vacant N site near the boundary between Si3N4 and GaN(1-100), 4.4 Å from interface 2 on the GaN side, site with 4 Ga neighbors by r2SCAN (remark: one site in one model; shallow levels aren't counted) → lowest-energy charge state with the Fermi level at the GaN valence band edge 1 e, lowest-energy charge state with the Fermi level at the GaN CBM 0.00 e
a Ga vacancy with added H near the interface of SiO2 on the polar faces of GaN, 3.3 Å into the GaN from interface 1, the Ga face, (0001), of GaN against SiO2 by r2SCAN (remark: one site in one model; shallow levels aren't counted) → lowest-energy charge state with the Fermi level at the GaN valence band edge 0.00 e, lowest-energy charge state with the Fermi level at the GaN CBM -2 e